A complex of a boron dopant on a silicon site and a carbon dopant on a silicon site in beta-silicon nitride (P63/m) (charge 0, C1 symmetry, local vibrational mode: the 2nd highest of 5) was studied in RPBE at r²SCAN's lattice (remark: may lie within the host's longitudinal optical band), where its ω_harm equals 1152 cm⁻¹.

The band of the C-H stretch of CH bonded to two C and Ru (4 modes per cell) at the reacting site after the step O-H* + Ru(EtCp)(dmpd) → O-Ru(EtCp)* + Hdmpd (dmpd = 2,4-dimethylpentadienyl) on α-cristobalite SiO2(101) with a single-silanol density of 4.9 nm⁻² (supercell cross-section 1.6 nm²) was studied in rev-vdW-DF2 (remark: such values missed their lab check in r2SCAN+rVV10; the product may have lower forms), where its intensity-weighted ⟨ν̃_harm⟩ equals 3115 cm⁻¹.